{"formula": "Y5IrPt2As2", "sg": "Cmcm", "xc": "r2SCAN+rVV10", "theoretical bandgap [eV]": 0.0}